Within r²SCAN, GaSc3N (space group Pm-3m, No. 221) is found to have a λep⟨(ħω)²⟩ in r²SCAN, including any correction for spin–orbit coupling of 231 meV² and a logarithmic average phonon frequency ω_log in r2SCAN, including any spin-orbit correction of 29.2 meV. α-Cr2Ti was studied in r²SCAN, where its λep⟨(ħω)²⟩ in r²SCAN, including any correction for spin–orbit coupling equals 221 meV² and its logarithmic average phonon frequency ω_log equals 28.0 meV. Within r²SCAN, rock-salt TiC (space group Fm-3m) is found to have a λep⟨(ħω)²⟩ in r²SCAN, including any correction for spin–orbit coupling of 688 meV² and a logarithmic average phonon frequency ω_log of 49.7 meV. Within r²SCAN, CuY2Se (space group Cmcm, No. 63) is found to have a λep⟨(ħω)²⟩ in r²SCAN, including any correction for spin–orbit coupling of 71 meV² and a logarithmic average phonon frequency ω_log in r2SCAN, including any spin-orbit correction of 12.1 meV. orthorhombic nickel monosilicide (space group Pnma, No. 62) was studied in r²SCAN, where its λep⟨(ħω)²⟩ in r²SCAN, including any correction for spin–orbit coupling equals 196 meV² and its logarithmic average phonon frequency ω_log in r2SCAN, including any spin-orbit correction equals 24.2 meV. Within r²SCAN, AgNi2Si4 (space group R-3m, No. 166) is found to have a λep⟨(ħω)²⟩ in r²SCAN, including any correction for spin–orbit coupling of 214 meV² and a logarithmic average phonon frequency ω_log in r2SCAN, including any spin-orbit correction of 18.1 meV. Y3As2Se (space group Immm) was studied in r²SCAN, where its λep⟨(ħω)²⟩ in r²SCAN, including any correction for spin–orbit coupling equals 86 meV² and its logarithmic average phonon frequency ω_log equals 18.6 meV. Zr2AlC MAX phase (space group P63/mmc) was studied in r²SCAN, where its λep⟨(ħω)²⟩ in r²SCAN, including any correction for spin–orbit coupling equals 238 meV² and its logarithmic average phonon frequency ω_log in r2SCAN, including any spin-orbit correction equals 18.9 meV.